First-principles data

## Sc$_{3}$ZrSn$_{2}$ (space group P$\bar{4}$m2)
GGA-PBEsol results
remark: without LO-TO splitting
highest phonon wavenumber at q = 0 (without LO–TO splitting): 253 cm-1